DFT results

Within r²SCAN ΔSCF on r²SCAN+rVV10 geometries, a surface Zn atom (bonded to 4 O; 1.3 Å below the adsorbate-free surface's top heavy atom) beside the adsorbed product of the step O-H* + GaCl3 → O-GaCl2* + HCl on hydroxyl-terminated wurtzite ZnO(0001) with bridging OH at a surface density of 5.6 nm⁻² (0.92 nm⁻² coverage) (remark: its lab check passed, but had no case like this; the slab has an unscreened polarization field; the product may have lower forms) is found to have a Zn 2p3/2 core-level shift from the substrate line (final-state part only) of 0.21 eV.